Calculated properties

When a Ga atom (bonded to 4 O; 3.49 Å from the defect) at an O vacancy (charge 0; the missing O was bonded to 2 In, 1 Ga and 1 Zn; nearest metals Zn at 1.8 Å, In at 1.9 Å, In at 2.7 Å, Ga at 3.3 Å and Ga at 3.5 Å) in amorphous InGaZnO4 (cooled at 270 K/ps) is calculated with DFT (r2SCAN) (remark: such values missed their lab check; a learned potential made the glass; includes a lasting rearrangement of the glass), the ⁷¹Ga quadrupole coupling constant (C_Q) is 21.7 MHz and the electric field gradient asymmetry parameter is 0.16.

When a Ga atom (neighbours O at 1.84, 1.92, 1.95, 2.02 and 2.17 Å; nearest metal Zn at 3.08 Å; 2.49 Å from the defect) at interstitial H (charge +1; as a hydroxyl; nearest metals Ga at 2.5 Å, Zn at 2.6 Å, In at 2.8 Å, In at 2.8 Å and In at 3.0 Å) in amorphous InGaZnO_x (In/Ga/Zn molar ratio 2/2/1) is calculated with DFT (r2SCAN) (remark: such values missed their lab check; a learned potential made the glass; the sign means little, as η is near 1), the ⁷¹Ga quadrupole coupling constant (C_Q) is -16.3 MHz and the electric field gradient asymmetry parameter is 0.99.

When a Ga atom (bonded to 4 O; 3.53 Å from the defect) at interstitial H (charge +1; as a hydroxyl; nearest metals Ga at 2.4 Å, Zn at 2.4 Å, Ga at 2.6 Å, Ga at 3.1 Å and Ga at 3.2 Å) in amorphous gallium-zinc oxide (5:1 Ga:Zn) is calculated with DFT (r2SCAN) (remark: such values missed their lab check; a learned potential made the glass), the ⁷¹Ga quadrupole coupling constant (C_Q) is 16.1 MHz and the electric field gradient asymmetry parameter is 0.33.

When a Ga atom (bonded to 4 O; 2.77 Å from the defect) at interstitial H (charge +1; as a hydroxyl; nearest metals Ga at 2.5 Å, Ga at 2.7 Å, In at 2.7 Å, In at 2.7 Å and Ga at 2.8 Å) in amorphous In-Ga oxide (In:Ga = 1:1) is calculated with LAK on r2SCAN geometries (remark: such values missed their lab check; a learned potential made the glass), the ⁷¹Ga quadrupole coupling constant (C_Q) is -11.2 MHz.

We ran HSE06 on r2SCAN geometries on a Ga atom (bonded to 5 O; 3.70 Å from the defect) at interstitial H (charge -1; as H on metal; nearest metals Ga at 1.6 Å, Ga at 2.1 Å, Ga at 2.8 Å, Ga at 2.8 Å and Ga at 3.5 Å) in Ga₂O₃ with an amorphous structure (remark: such values missed their lab check; a learned potential made the glass; usually not the lowest form at this charge) and found that its ⁷¹Ga quadrupole coupling constant (C_Q) is -24.9 MHz.

We ran HSE06 on r2SCAN geometries on a Ga atom (bonded to 5 O; 3.77 Å from the defect) at interstitial H (charge -1; as H on metal; nearest metals Ga at 1.8 Å, In at 1.8 Å, In at 2.9 Å, Ga at 3.0 Å and Ga at 3.3 Å) in amorphous indium-gallium oxide (2:1 In:Ga) (remark: such values missed their lab check; a learned potential made the glass; usually not the lowest form at this charge) and found that its ⁷¹Ga quadrupole coupling constant (C_Q) is -24.4 MHz.

When a Ga atom (bonded to 4 O; 3.33 Å from the defect) at an O vacancy (charge 0; the missing O was bonded to 2 In and 2 Ga; nearest metals Ga at 1.8 Å, In at 1.9 Å, Ga at 2.2 Å, In at 2.7 Å and Ga at 3.3 Å) in amorphous indium-gallium oxide (3:1 In:Ga) is calculated with DFT (r2SCAN) (remark: such values missed their lab check; a learned potential made the glass; it may ionize in a larger cell), the ⁷¹Ga quadrupole coupling constant (C_Q) is -10.5 MHz and the electric field gradient asymmetry parameter is 0.79.

When a Ga atom (bonded to 5 O; 3.68 Å from the defect) at an O vacancy (charge 0; the missing O was bonded to 2 In and 2 Zn; nearest metals In at 1.7 Å, In at 2.2 Å, Zn at 2.2 Å, Zn at 2.6 Å and In at 3.4 Å) in amorphous InGaZnO_x (In/Ga/Zn molar ratio 4/2/3) is calculated with LAK on r2SCAN geometries (remark: such values missed their lab check; a learned potential made the glass), the ⁷¹Ga quadrupole coupling constant (C_Q) is 16.2 MHz.

When a Ga atom (bonded to 4 O; 3.07 Å from the defect) at interstitial H (charge -1; as H on metal; nearest metals Ga at 1.6 Å, Ga at 2.1 Å, Ga at 3.1 Å, In at 3.2 Å and In at 3.2 Å) in amorphous InGaZnO_x (In/Ga/Zn molar ratio 3/1/1) is calculated with DFT (r2SCAN) (remark: such values missed their lab check; a learned potential made the glass; usually not the lowest form at this charge), the ⁷¹Ga quadrupole coupling constant (C_Q) is -26.0 MHz and the electric field gradient asymmetry parameter is 0.63.

We ran DFT (r2SCAN) on a Ga atom (bonded to 5 O at 1.88 to 2.08 Å) in amorphous indium-gallium oxide (1:2 In:Ga) (melt-quench model no. 2, without defects) (remark: such values missed their lab check; a learned potential made the glass) and found that its ⁷¹Ga quadrupole coupling constant (C_Q) is -14.2 MHz and its electric field gradient asymmetry parameter is 0.73.

When a Ga atom (neighbours O at 1.87, 1.92, 1.94, 1.95 and 2.02 Å; nearest metal Zn at 2.99 Å; 2.47 Å from the defect) at interstitial H (charge +1; as a hydroxyl; nearest metals Ga at 2.5 Å, Zn at 2.5 Å, Zn at 2.6 Å, Zn at 2.7 Å and In at 2.8 Å) in amorphous In-Ga-Zn oxide (In:Ga:Zn = 1:1:4) is calculated with DFT (r2SCAN) (remark: such values missed their lab check; a learned potential made the glass; the sign means little, as η is near 1), the ⁷¹Ga quadrupole coupling constant (C_Q) is 22.7 MHz and the electric field gradient asymmetry parameter is 0.97.

We ran LAK on r2SCAN geometries on a Ga atom (bonded to 4 O; 3.72 Å from the defect) at an O vacancy (charge +2; the missing O was bonded to 2 Ga and 2 Zn; nearest metals Ga at 1.8 Å, Ga at 2.4 Å, Zn at 2.5 Å, Zn at 2.8 Å and Zn at 2.8 Å) in amorphous Ga-Zn oxide (Ga:Zn = 1:1) (remark: such values missed their lab check; a learned potential made the glass; includes a lasting rearrangement of the glass) and found that its ⁷¹Ga quadrupole coupling constant (C_Q) is -17.7 MHz.

When a Ga atom (bonded to 4 O at 1.83 to 1.96 Å) in amorphous InGaZnO_x (In/Ga/Zn molar ratio 3/2/1) (melt-quench model no. 1, without defects) is calculated with r2SCAN with semicore states (remark: such values missed their lab check; a learned potential made the glass), the ⁷¹Ga quadrupole coupling constant (C_Q) is -26.7 MHz.

We ran LAK on r2SCAN geometries on a Ga atom (bonded to 4 O at 1.80 to 1.92 Å) in amorphous InGaZnO_x (In/Ga/Zn molar ratio 1/1/2) (melt-quench model no. 4, without defects) (remark: such values missed their lab check; a learned potential made the glass) and found that its ⁷¹Ga quadrupole coupling constant (C_Q) is 17.3 MHz.

When a Ga atom (bonded to 4 O; 3.73 Å from the defect) at interstitial H (charge +1; as a hydroxyl; nearest metals Zn at 2.4 Å, In at 2.4 Å, Zn at 2.5 Å, Zn at 2.7 Å and Zn at 2.7 Å) in amorphous In-Ga-Zn oxide (In:Ga:Zn = 1:3:2) is calculated with DFT (r2SCAN) (remark: such values missed their lab check; a learned potential made the glass), the ⁷¹Ga quadrupole coupling constant (C_Q) is 12.6 MHz and the electric field gradient asymmetry parameter is 0.86.

We ran HSE06 on r2SCAN geometries on a Ga atom (bonded to 4 O at 1.79 to 1.90 Å) in amorphous InGaZnO_x (In/Ga/Zn molar ratio 2/3/1) (melt-quench model no. 2, without defects) (remark: such values missed their lab check; a learned potential made the glass) and found that its ⁷¹Ga quadrupole coupling constant (C_Q) is 22.9 MHz.